Calculated properties

perovskite potassium copper fluoride (space group I4/mcm, tetragonal) was studied in PBE+D3, where its computed band gap equals 0.3 eV.
Ni3P (space group I-4) was studied in PBEsol, where its bulk modulus equals 230 GPa. In the lab, it shows a bulk modulus of 195 GPa (schreibersite, 298 K, isothermal, 3rd-order Birch-Murnaghan fit, powder and single-crystal data combined, synchrotron XRD compression).
beryllium bromide (space group Ibam, orthorhombic) was studied in HSE06+D3, where its computed band gap equals 6.5 eV.
Within PBE, full-Heusler Ru2VGe is found to have a volume of 14 Å³ per atom.